Computed values

With r2SCAN with semicore states, we obtain for an In atom (bonded to 5 O at 2.05 to 2.42 Å) in amorphous InGaZnO4 (undefected host, quenched structure no. 6) (remark: such values missed their lab check, which had only other elements; a learned potential made the glass) a ¹¹⁵In quadrupolar coupling constant C_Q of 237 MHz.